First-principles data

| compound | space group | case | lab value | theory | remark | result |
|---|---|---|---|---|---|---|
| InKTe₂ | P3m1 | - | - | r2SCAN+rVV10 | - | magnetization M 0.00 μB per atom |
| FeZnO₂ | P4̄m2 | temperature: 300 | - | r2SCAN+U | - | four-phonon contribution to the total scattering of heat-carrying phonons at room temperature (r2SCAN+U) 30 %; phonon mean free path at 50% cumulative lattice thermal conductivity at room temperature (BTE, r2SCAN+U) 12.2 nm |
| MoVCaSrO₆ | Pc | - | - | r2SCAN meta-GGA | - | incompressibility 175 GPa |
| Y₂Mo₃O₁₂ (yttrium molybdate) | P1̄ | temperature: 300 | - | r2SCAN meta-GGA | - | c-axis lattice thermal conductivity at room temperature from the Boltzmann transport equation with r2SCAN 1.70 W/(m·K) |
| TiHfO₂S₂ | P2₁ | - | - | HSE06, on the structure from r2SCAN+rVV10 | - | ε∞ (HSE06) 7.85 |
| gamma-nickel(II) orthosilicate | - | temperature: 300, grain: 20 | - | HSE06 hybrid DFT | without scattering by spins | largest principal value of the lattice thermal conductivity tensor at room temperature (HSE06, phonon BTE) 25.94 W/(m·K); κL,avg (300 K, isotopically pure, BTE, HSE06) 26.57 W/(m·K); κ_lat (a axis, 300 K, HSE06 BTE) 25.94 W/(m·K); κph,b (300 K, HSE06 BTE) 25.94 W/(m·K); lattice thermal cond. κ_latt ∥ c (T = 300 K, HSE06, Boltzmann eq.) 25.94 W/(m·K) |
| Ta₃SeS₈ | P2₁/m | - | - | r2SCAN meta-GGA | - | lowest plasma energy Ep over electric-field directions 0.76 eV; intermediate principal plasma energy normalized to the largest 0.36; solar absorptance of a flat surface 60 %; quasi-static Q_LSPR (−ε1/ε2) at 1064 nm 0.00; optical reflectivity at a wavelength of 1064 nm 39 %; ΔR between polarizations at 1064 nm 51 points |
| Ga₂CaP₂ | P2/m | - | - | r2SCAN meta-GGA | - | modulus of rigidity 50 GPa; Young modulus 120 GPa |
| V₆TiO₈ | I4̄2m | - | - | r2SCAN+U | - | magnetization M 0.00 μB per atom |
| FeVO3 | R-3 | - | FeVO3 (phase not stated): saturation moment per atom 0.03 μB (4.2 K, at 11 kG, weak net moment, vibrating coil magnetometer) | r2SCAN+U | - | magnetization M 0.60 μB per atom |
| Au₂Rb₃Br | I4/mmm | - | - | r2SCAN meta-GGA | - | formation energy per atom -0.82 eV/atom |
| KGaC₂N₄ | I4/mcm | - | - | HSE06 hybrid DFT | - | calculated minimum direct band gap 4.54 eV |
| beta-cadmium orthotellurate | - | - | - | HSE06 hybrid DFT | - | calculated band gap Eg 2.47 eV |
| Ni₂Co | Cmcm | - | - | r2SCAN meta-GGA | - | largest atomic magnetic moment 2.06 μB; saturation magnetization 1.23 T; magnitude of the spin polarization at the Fermi level 69 %; energy gain of the FM state over the most stable alternative spin configuration 96 meV per magnetic atom |
| CoAlB₂O₆ | R3̄ | - | - | r2SCAN+U+rVV10 | - | modulus of rigidity 159 GPa; Young modulus 389 GPa |
| Hf5Si3B | P63/mcm | - | - | GGA-PBEsol | - | calculated band gap Eg 0.00 eV |
| ThBiNSe₂ | P4/nmm | temperature: 300 | - | Boltzmann equation in r2SCAN+rVV10 | - | average lattice thermal conductivity at room temperature from the Boltzmann transport equation with r2SCAN 3.92 W/(m·K); lowest principal lattice thermal conductivity at room temperature from the phonon Boltzmann equation with r2SCAN force constants 0.58 W/(m·K); lattice thermal conductivity anisotropy ratio κ_max/κ_min at room temperature (BTE, r2SCAN) 9.67; average relative linewidth ⟨Γ/ω⟩ at room temperature from the r2SCAN phonon Boltzmann equation 2.83 %; ratio of coherence conductivity κc to total lattice thermal conductivity κL at room temperature (BTE with the r2SCAN functional) 4.37 % |
| NaCs₂P₃O₉(31̄2̄1) surface | R3 | - | - | r2SCAN meta-GGA | perhaps lowered by a distortion | surface formation energy 0.28 J/m2 |
| Mo₃ZnTe₄ | P1 | - | - | r2SCANh | - | formation energy per atom -0.30 eV/atom |
| WTiC₂ | R3̄m | - | - | GGA-PBEsol | - | magnetization M 0.00 μB per atom |
| Cu₂PmBS₄ | Ama2 | - | - | HSE06 hybrid DFT | 4f levels left out | calculated band gap Eg 1.69 eV |
| CuLa₃N₃ | P4/mmm | - | - | r2SCAN with the coupling to phonons | - | r2SCAN electronic specific heat coefficient γ, including any spin-orbit correction 4.11 mJ/(mol K²) |
| Ag₇Y₂O₂Br₇Cl₂ | I4/mmm | - | - | r2SCAN meta-GGA | - | incompressibility 42 GPa |
| Bi₄Hf₃CsAs | P6/mmm | spin-orbit: if heavy | - | the bands' velocities (r2SCAN, with PBEsol's spin-orbit correction) | - | bare plasma frequency from the r2SCAN functional, after any correction for spin-orbit effects 3.35 eV |